Compound; System; Method; Distance between the Cu–Cu neighbours stretched most by the load at the highest stress [Å]; Largest pore radius at the highest stress, measured to nuclear positions [Å]; Maximum interatomic lateral slip at the point of maximum stress [Å]
Ta solute occupying a host-atom site in the Σ5 (210)/[001] symmetric tilt GB of fcc Cu; one Ta atom per 0.14 nm² of GB area, tension normal to the GB at 0 K, lateral lattice parameters fixed, 30-site bicrystal, minimum width 3.6 Å, GB spacing 12 Å, strain relative to the length of the clean bicrystal; r2SCAN; 3.40; 2.3; 0.1